DFT results

| Formula | Case | Method | Remark | Transition-state energy referenced to the vapour-phase reactant [eV] |
|---|---|---|---|---|
| CH3CH2OH(a) → CH3CHOH(a) + H(a) on the Mo(110) surface with a preadsorbed fluorine density of 10.7 atoms/nm² | slab area 1.12 × 10⁻¹⁴ cm² per cell | RPBE//rev-vdW-DF2 | the layer has a lower arrangement that the search missed; the barrier may be too high, as the path starts above the reactants' lowest state; the layer rearranges into a higher form than its reference, and a lower one may exist; any barrier to entering the layer is left out | 1.12 |
| the reaction SiI3N(C(CH3)(NCH3))(CH3)* → SiI2N(C(CH3)(NCH3))(CH3)* + I* on Co/Si-terminated CoSi(100) | - | rev-vdW-DF2 | this method missed its lab check; the saddle is mainly another motion than the bond's breaking | -1.95 |
| the reaction Ru(PhEt)(chd)* → Ru(chd)* + PhEt* on Ru(0001) precovered with 0.6 PhEt per nm² | 1.59 nm² cell, PhEt: ethylbenzene, chd: 1,3-cyclohexadiene | RPBE//rev-vdW-DF2 | any barrier to entering the layer is left out; DFT didn't follow the whole path | 2.14 |
| CH3OH(a) → CH3O(a) + H(a) on the Ir(111) surface with a preadsorbed fluorine density of 13.6 atoms/nm² | slab area 1.03 × 10⁻¹⁴ cm² per cell | r2SCAN+rVV10//rev-vdW-DF2 | the same calculation in rev-vdW-DF2 missed its lab check on clean surfaces' barriers; any barrier to entering the layer is left out | -0.41 |
| SiH2Cl2(ads) → SiH2Cl(ads) + Cl(ads) on Si-terminated tetragonal WSi2(112) | - | RPBE//rev-vdW-DF2 | - | 0.78 |
| H loss from cyclo[CH2CH2CH2CH2CH2]* to the surface, giving cyclo[CH2CH2CH2CH2CH]* + H*, on Rh(211) | - | RPBE//rev-vdW-DF2 | - | 0.87 |
| reaction AlCpI2* → AlI2* + (Cp)* on Al-terminated θ-CuAl2(001) | - | r2SCAN+rVV10//rev-vdW-DF2 | the same calculation in rev-vdW-DF2 missed its lab check | -1.45 |
| the reaction SiClF3* → SiF3* + Cl* on Si-terminated TaSi2(10-12) | - | RPBE//rev-vdW-DF2 | - | 0.86 |
| HI* dissociation into H* and I* on O-precovered, Si-terminated tetragonal MoSi2(112) (14.5 O/nm²) | slab area 1.24 × 10⁻¹⁴ cm² per cell | rev-vdW-DF2 | this method missed its lab check on clean surfaces' barriers; the layer has a lower arrangement that the search missed; the surface itself rearranges; may include a further rebuilding of the surface; any barrier to entering the layer is left out | -0.51 |
| reaction Ti(N(CH3)2)4* → Ti(CH3NCH2)(N(CH3)2)3* + H* on Si-terminated C54-TiSi2(111) precovered with 17.6 Ti per nm² | slab area 1.82 × 10⁻¹⁴ cm² per cell | r2SCAN+rVV10//rev-vdW-DF2 | the same calculation in rev-vdW-DF2 missed its lab check on clean surfaces' barriers; the barrier may be too high, as the path starts above the reactants' lowest state; the program warned about an electronic state | -3.16 |
| conversion of the SiH3OC(CH3)(CHC(CH3)(O)) adsorbate to acetylacetonate and SiH3 adspecies at the Si-terminated (011) surface of the MnP-type phase of RhSi (unit cell with b < a < c) | acac: acetylacetonate | optB88-vdW//rev-vdW-DF2 | the same calculation in rev-vdW-DF2 missed its lab check; DFT didn't follow the whole path | -1.14 |
| the reaction CH3CCH* → CH3CC* + H* on Al-terminated RuAl(100) | - | r2SCAN+rVV10//rev-vdW-DF2 | the same calculation in rev-vdW-DF2 missed its lab check | -0.76 |